Computed values

amorphous InGaZnO4 of low density (5.24 g/cm³), In atom (bonded to 5 O at 2.02 to 2.35 Å), defect-free, quenched sample 5 by DFT-r2SCAN (remark: such values missed their lab check, which had only other elements; a learned potential made the glass) → indium-115 quadrupolar coupling C_Q 235 MHz, quadrupole asymmetry parameter η 0.51
amorphous In-Ga-Zn-O (In:Ga:Zn = 1:1:4), In atom (bonded to 5 O; to 6 O without the defect; 2.59 Å from the defect) at interstitial H (charge +1; as a hydroxyl; nearest metals Ga at 2.4 Å, Zn at 2.6 Å, In at 2.6 Å, Ga at 3.1 Å and Ga at 3.5 Å) by LAK on r²SCAN geometries (remark: such values missed their lab check, which had only other elements; a learned potential made the glass) → indium-115 quadrupolar coupling C_Q -234 MHz
amorphous In-Ga-Zn-O (In:Ga:Zn = 10:1:1), In atom (bonded to 5 O at 2.08 to 2.19 Å) (the higher in coupling of 2 such), defect-free, quenched sample 4 by DFT-r2SCAN (remark: such values missed their lab check, which had only other elements; a learned potential made the glass) → indium-115 quadrupolar coupling C_Q 202 MHz, quadrupole asymmetry parameter η 0.53
amorphous In-Ga-Zn-O (In:Ga:Zn = 2:1:2), In atom (bonded to 4 O; to 5 O without the defect; 2.42 Å from the defect) at an O vacancy (charge 0; the missing O was bonded to 3 In and 1 Ga; nearest metals Ga at 1.6 Å, In at 1.9 Å, In at 2.4 Å, In at 2.4 Å and Ga at 3.5 Å) by LAK on r²SCAN geometries (remark: such values missed their lab check, which had only other elements; a learned potential made the glass) → indium-115 quadrupolar coupling C_Q -239 MHz
In2O3 (amorphous), In atom (bonded to 5 O; 3.02 Å from the defect) at an O vacancy holding two H (charge 0; as two H on metals; the missing O was bonded to 4 In; nearest metals In at 2.0 Å, In at 2.1 Å, In at 2.9 Å, In at 3.2 Å and In at 3.6 Å) by HSE06 on r²SCAN geometries (remark: such values missed their lab check, which had only other elements; a learned potential made the glass; the structure isn't a minimum in HSE06; the sign means little, as η is near 1) → indium-115 quadrupolar coupling C_Q -313 MHz
amorphous In-Ga-Zn-O (In:Ga:Zn = 4:2:3), In atom (with a share of the trapped electrons; neighbours O at 2.15, 2.16, 2.16, 2.27 and 2.52 Å; nearest metal In at 3.09 Å; 1.73 Å from the defect) at an O vacancy (charge 0; the missing O was bonded to 3 In and 1 Zn; nearest metals In at 1.7 Å, In at 2.1 Å, Zn at 2.4 Å, In at 2.7 Å and Zn at 3.1 Å) by DFT-r2SCAN (remark: such values missed their lab check, which had only other elements; a learned potential made the glass; it may ionize in a larger cell) → indium-115 quadrupolar coupling C_Q 128 MHz, quadrupole asymmetry parameter η 0.72
a-InZnO (In:Zn = 5:1), In atom (bonded to 5 O; 3.62 Å from the defect) at an O vacancy (charge +2; the missing O was bonded to 1 In and 2 Zn; nearest metals In at 2.4 Å, Zn at 2.4 Å, Zn at 2.7 Å, In at 3.6 Å and In at 3.7 Å) by LAK on r²SCAN geometries (remark: such values missed their lab check, which had only other elements; a learned potential made the glass) → indium-115 quadrupolar coupling C_Q -61 MHz
amorphous In-Ga-Zn-O (In:Ga:Zn = 2:1:3), In atom (bonded to 6 O at 2.17 to 2.38 Å), defect-free, quenched sample 2 by LAK on r²SCAN geometries (remark: such values missed their lab check, which had only other elements; a learned potential made the glass) → indium-115 quadrupolar coupling C_Q 131 MHz